Calculated properties

Compound & System & Method & Remark & Shortest W-W bond distance [angstrom] & Longest W–W bond length [angstrom] & Surface–adsorbate W–Ti bond length [angstrom] \\
\hline
clean W(110) & surface W atom (bonded to 10 W, and to Ti of the adsorbate; level with the adsorbate-free surface's top heavy atom; one of 2 alike) beside the adsorbed product of the step TiCl2* → TiCl* + Cl* (earlier: TiCl4 dissociates at its bond to Cl, then the fragment gives Cl to the face), adsorbed at an areal density of 0.88/nm² & r2SCAN+rVV10 & the product may have lower forms & 2.68 & 3.21 & 2.58 \\